Computed values

According to r2SCAN meta-GGA, Ta 4f core-level photoemission in theta-TaN [P-6m2] (reference: tantalum, in space group 229) has an EB referred to the Fermi level of 23.53 eV, a core-level shift of 1.93 eV, a ΔBE (initial-state contribution) of 1.41 eV and a final-state screening contribution to the chemical shift of 0.53 eV.

At the HSE06 hybrid DFT level, Pd 3d5/2 core-level photoemission in orthorhombic PdSi shows an EB referred to the Fermi level of 335.47 eV.